Simulation summary

reaction Ru(acac)3(g) + 24 H2O(g) → Ru(s) + 15 CO2(g) + 69/2 H2(g), acac: acetylacetonate / ωB97M-V with measured sublimation enthalpies (remark: this method missed its lab check) / enthalpy change of the reaction at 298 K 10.87 eV
reaction MoH2(EtCp)2(g) + 2 (CH3)3CNH2(g) → Mo(s) + 2 CH3CN(g) + 9 C2H4(g) / ωB97M(2) with measured sublimation enthalpies (remark: the same calculation in ωB97M-V missed its lab check) / enthalpy change of the reaction at 298 K 8.06 eV